Task: estimate the r2SCAN on r2SCAN+rVV10 geometries result for a C atom (in a molecule with no bond to the surface; bonded to 3 H and N; one of 10 alike) of intact adsorbed Ta(NMe2)5 on (0001) surface of β-Si₃N₄ with NH₂ and NH coverages of 6.0 and 6.0 nm⁻² (adsorbed at a surface density of 0.67 × 10¹⁴ per cm²).
Answer: Bader charge of C (ground state) 0.36 e, Bader charge of C (with the core hole, counting its charge) -0.75 e, adsorbate's gain of Bader electrons with the core hole (which overstates the charge transfer) 0.04 and range of the initial-state C 1s shifts over the like atoms (highest less lowest) 0.26 eV

Task: estimate the HISS result for oxygen vacancy with incorporated sulfur near the interface between amorphous HfO₂ and the amorphous InGa₃Zn₂O₈ beneath it (a-InGa₃Zn₂O₈ side of interface 1, d = 0.7 Å) (remark: one site in one model; one charge is only metastable; the glass itself may hold the carrier; includes a wider rearrangement of the stack; an unsure charge correction; the same calculation in HSE06 missed its lab check).
Answer: transition level above valence band of amorphous InGa3Zn2O8 (+6/+5) 4.36 eV